ordered Sn0.5Ge0.5O2 in P-42_1m, (100) surface plane, thickness t = 6.9 Å by PBE => electron affinity 6.2 eV
orthorhombic MgGeN2 in Pna21, (010) surface, 10.0 Å film by PBE => electron affinity 3.3 eV
vacancy-ordered double perovskite cesium chlorostannate, (110) surface plane, thickness t = 11.0 Å by PBEsol => electron affinity 4.5 eV
Al4As3Sb in Cm, (010) surface, 8.3 Å film by HSE06@PBE => electron affinity 3.9 eV
α-quartz silicon(IV) oxide, (0001) surface plane, thickness t = 10.9 Å by r2SCAN+rVV10 => electron affinity 4.4 eV; vs observed: SiO2 (amorphous): electron affinity 0.9 eV (300 K, approximate)
ordered AlSe0.5S0.5, neutral Se vacancy in a sheet, 36 atoms/cell by LDA (remark: doubtful) => electron affinity 4.6 eV
magnesium orthostannate in Pbam, (010) surface plane, thickness t = 14.7 Å by HSE06@PBE => electron affinity 3.3 eV
sodium hexafluorobismuthate in Fm-3m, (001) surface plane, thickness t = 8.6 Å by r2SCAN => electron affinity 6.8 eV